{"compound": "monoclinic NaY₂RuO₆", "space_group": "P2₁/c, No. 14", "method": "r²SCAN", "D_calc [g cm⁻³]": 5.45, "energy above the lowest-energy combination of other phases [meV per atom]": 12, "cohesive energy per atom [eV per atom]": 5.92}
{"compound": "orthorhombic Fe₂VO₄", "space_group": "Imma, No. 74", "method": "r2SCAN+U", "D_calc [g cm⁻³]": 4.95}
{"compound": "rhombohedral Fe₂O₃", "space_group": "R-3, No. 148", "method": "r2SCAN+U", "D_calc [g cm⁻³]": 4.98, "energy above the lowest-energy combination of other phases [meV per atom]": 85, "experiment": "Fe2O3 (hematite, R-3c): density = 5.2 g/cm³ (293 K)"}
{"compound": "Zn3BN3", "space_group": "P-6", "method": "r²SCAN", "D_calc [g cm⁻³]": 4.58, "energy above the lowest-energy combination of other phases [meV per atom]": 211, "cohesive energy per atom [eV per atom]": 3.77}